Computed values

Calculations on MnFe2Sb2P6O24 in R-3 with r2SCAN+U and HSE06 yield a frequency ω of the strongest infrared-active mode of 1003 cm⁻¹, an absolute infrared intensity of the most intense band of 10338 km/mol, a sum of IR intensities of 32315 km/mol and a maximum polar LO phonon wavenumber of 1292 cm⁻¹.

With DFT (r2SCAN), we obtain for Bi2MgPdO6 in P21/c a frequency ω of the strongest infrared-active mode of 321 cm⁻¹, an absolute infrared intensity of the most intense band of 902 km/mol, a sum of IR intensities of 8822 km/mol and a maximum polar LO phonon wavenumber of 619 cm⁻¹.

With DFT (r2SCAN), we obtain for ZrAg2TeO6 in R-3 a frequency ω of the strongest infrared-active mode of 643 cm⁻¹, an absolute infrared intensity of the most intense band of 2858 km/mol, a sum of IR intensities of 10729 km/mol and a maximum polar LO phonon wavenumber of 773 cm⁻¹.

With DFT (r2SCAN), we obtain for orthorhombic Ca2Si in Pnma a frequency ω of the strongest infrared-active mode of 192 cm⁻¹, an absolute infrared intensity of the most intense band of 495 km/mol, a sum of IR intensities of 2135 km/mol and a maximum polar LO phonon wavenumber of 303 cm⁻¹.

With DFT (r2SCAN), we obtain for K2P2O5F2 in C2/c a frequency ω of the strongest infrared-active mode of 1271 cm⁻¹, an absolute infrared intensity of the most intense band of 1212 km/mol, a sum of IR intensities of 4244 km/mol and a maximum polar LO phonon wavenumber of 1336 cm⁻¹.

With r2SCAN+U and HSE06, we obtain for MnTi3V2P6O24 in R3 a frequency ω of the strongest infrared-active mode of 911 cm⁻¹, an absolute infrared intensity of the most intense band of 6851 km/mol, a sum of IR intensities of 46141 km/mol and a maximum polar LO phonon wavenumber of 1287 cm⁻¹.

With r2SCAN and HSE06, we obtain for RuOF3 in P212121 a frequency ω of the strongest infrared-active mode of 814 cm⁻¹, an absolute infrared intensity of the most intense band of 1186 km/mol, a sum of IR intensities of 3401 km/mol and a maximum polar LO phonon wavenumber of 875 cm⁻¹.

With r2SCAN+U and HSE06, we obtain for Cs7Ni4F15 in P21/c a frequency ω of the strongest infrared-active mode of 393 cm⁻¹, an absolute infrared intensity of the most intense band of 607 km/mol, a sum of IR intensities of 4498 km/mol and a maximum polar LO phonon wavenumber of 469 cm⁻¹.

With r2SCAN and HSE06, we obtain for Sm3MnGaS7 in P63 a frequency ω of the strongest infrared-active mode of 204 cm⁻¹, an absolute infrared intensity of the most intense band of 1268 km/mol, a sum of IR intensities of 5647 km/mol and a maximum polar LO phonon wavenumber of 398 cm⁻¹.

Calculations on Al2MgTe4 in I-42m with r2SCAN+rVV10 and r2SCAN yield a frequency ω of the strongest infrared-active mode of 271 cm⁻¹, an absolute infrared intensity of the most intense band of 1448 km/mol, a sum of IR intensities of 2028 km/mol and a maximum polar LO phonon wavenumber of 372 cm⁻¹.

Calculations on Ba(ClO4)2 in Fddd with DFT (r2SCAN) yield a frequency ω of the strongest infrared-active mode of 1184 cm⁻¹, an absolute infrared intensity of the most intense band of 1512 km/mol, a sum of IR intensities of 5135 km/mol and a maximum polar LO phonon wavenumber of 1266 cm⁻¹.

Calculations on NiBaP2O7 in P-1 with r2SCAN+U and HSE06 yield a frequency ω of the strongest infrared-active mode of 1066 cm⁻¹, an absolute infrared intensity of the most intense band of 1312 km/mol, a sum of IR intensities of 6879 km/mol and a maximum polar LO phonon wavenumber of 1259 cm⁻¹.

With DFT (r2SCAN), we obtain for AgBi4F13 in I-4 a frequency ω of the strongest infrared-active mode of 93 cm⁻¹, an absolute infrared intensity of the most intense band of 1252 km/mol, a sum of IR intensities of 6550 km/mol and a maximum polar LO phonon wavenumber of 458 cm⁻¹.

Calculations on Sr2P7I in P213 with r2SCAN+rVV10 and r2SCAN yield a frequency ω of the strongest infrared-active mode of 131 cm⁻¹, an absolute infrared intensity of the most intense band of 236 km/mol, a sum of IR intensities of 1041 km/mol and a maximum polar LO phonon wavenumber of 465 cm⁻¹.

With r2SCAN+U and HSE06, we obtain for NiTi2O5 in C2/c a frequency ω of the strongest infrared-active mode of 397 cm⁻¹, an absolute infrared intensity of the most intense band of 1580 km/mol, a sum of IR intensities of 12020 km/mol and a maximum polar LO phonon wavenumber of 891 cm⁻¹.

With r2SCAN+rVV10 and r2SCAN, we obtain for SnSb2Se5 in P1 a frequency ω of the strongest infrared-active mode of 175 cm⁻¹, an absolute infrared intensity of the most intense band of 389 km/mol, a sum of IR intensities of 1252 km/mol and a maximum polar LO phonon wavenumber of 252 cm⁻¹.

Calculations on AlAgSe2 in P-4m2 with r2SCAN+rVV10 and r2SCAN yield a frequency ω of the strongest infrared-active mode of 321 cm⁻¹, an absolute infrared intensity of the most intense band of 681 km/mol, a sum of IR intensities of 981 km/mol and a maximum polar LO phonon wavenumber of 421 cm⁻¹.

With DFT (r2SCAN), we obtain for InBeLa3S7 in P63 a frequency ω of the strongest infrared-active mode of 459 cm⁻¹, an absolute infrared intensity of the most intense band of 1054 km/mol, a sum of IR intensities of 6788 km/mol and a maximum polar LO phonon wavenumber of 495 cm⁻¹.

Calculations on Au2SrF8 in I422 with DFT (r2SCAN) yield a frequency ω of the strongest infrared-active mode of 576 cm⁻¹, an absolute infrared intensity of the most intense band of 676 km/mol, a sum of IR intensities of 1793 km/mol and a maximum polar LO phonon wavenumber of 633 cm⁻¹.

Calculations on AlCaSr2O4F in Fmmm with DFT (r2SCAN) yield a frequency ω of the strongest infrared-active mode of 237 cm⁻¹, an absolute infrared intensity of the most intense band of 693 km/mol, a sum of IR intensities of 5031 km/mol and a maximum polar LO phonon wavenumber of 839 cm⁻¹.

Calculations on Ge8Te7Se in R3m with r2SCAN+rVV10 and r2SCAN yield a frequency ω of the strongest infrared-active mode of 95 cm⁻¹, an absolute infrared intensity of the most intense band of 5989 km/mol, a sum of IR intensities of 11579 km/mol and a maximum polar LO phonon wavenumber of 191 cm⁻¹.

With DFT (r2SCAN), we obtain for Mg2CaP2 in P-3m1 a frequency ω of the strongest infrared-active mode of 322 cm⁻¹, an absolute infrared intensity of the most intense band of 1569 km/mol, a sum of IR intensities of 2781 km/mol and a maximum polar LO phonon wavenumber of 401 cm⁻¹.

Calculations on Ga2BaAs2 in P21/c with r2SCAN+rVV10 and r2SCAN yield a frequency ω of the strongest infrared-active mode of 158 cm⁻¹, an absolute infrared intensity of the most intense band of 284 km/mol, a sum of IR intensities of 1225 km/mol and a maximum polar LO phonon wavenumber of 255 cm⁻¹.

Calculations on Bi2GeSe4 in R-3m with r2SCAN+rVV10 and r2SCAN yield a frequency ω of the strongest infrared-active mode of 8 cm⁻¹, an absolute infrared intensity of the most intense band of 3913 km/mol, a sum of IR intensities of 4868 km/mol and a maximum polar LO phonon wavenumber of 186 cm⁻¹.

Calculations on AgCuF6 in P312 with r2SCAN and HSE06 yield a frequency ω of the strongest infrared-active mode of 486 cm⁻¹, an absolute infrared intensity of the most intense band of 1323 km/mol, a sum of IR intensities of 2701 km/mol and a maximum polar LO phonon wavenumber of 595 cm⁻¹.

With DFT (r2SCAN), we obtain for LiSr3Be3B3O9F4 in R3m a frequency ω of the strongest infrared-active mode of 1267 cm⁻¹, an absolute infrared intensity of the most intense band of 5252 km/mol, a sum of IR intensities of 14320 km/mol and a maximum polar LO phonon wavenumber of 1386 cm⁻¹.

Calculations on CrPdO4 in Cmmm with r2SCAN+U and HSE06 yield a frequency ω of the strongest infrared-active mode of 687 cm⁻¹, an absolute infrared intensity of the most intense band of 1913 km/mol, a sum of IR intensities of 7618 km/mol and a maximum polar LO phonon wavenumber of 819 cm⁻¹.

With r2SCAN+U and HSE06, we obtain for Ca3Mg2Fe(CO3)6 in P-1 a frequency ω of the strongest infrared-active mode of 1428 cm⁻¹, an absolute infrared intensity of the most intense band of 8035 km/mol, a sum of IR intensities of 22477 km/mol and a maximum polar LO phonon wavenumber of 1587 cm⁻¹.

Calculations on BaGeO3 in P-62m with DFT (r2SCAN) yield a frequency ω of the strongest infrared-active mode of 799 cm⁻¹, an absolute infrared intensity of the most intense band of 708 km/mol, a sum of IR intensities of 2657 km/mol and a maximum polar LO phonon wavenumber of 878 cm⁻¹.

Calculations on MgSn(PO4)2 in C2/m with DFT (r2SCAN) yield a frequency ω of the strongest infrared-active mode of 909 cm⁻¹, an absolute infrared intensity of the most intense band of 2334 km/mol, a sum of IR intensities of 8716 km/mol and a maximum polar LO phonon wavenumber of 1283 cm⁻¹.

With DFT (r2SCAN), we obtain for Sn9TiO20 in C2/m a frequency ω of the strongest infrared-active mode of 411 cm⁻¹, an absolute infrared intensity of the most intense band of 5491 km/mol, a sum of IR intensities of 26808 km/mol and a maximum polar LO phonon wavenumber of 755 cm⁻¹.

With r2SCAN and HSE06, we obtain for Cu2GdO4 in C2/c a frequency ω of the strongest infrared-active mode of 582 cm⁻¹, an absolute infrared intensity of the most intense band of 733 km/mol, a sum of IR intensities of 3718 km/mol and a maximum polar LO phonon wavenumber of 676 cm⁻¹.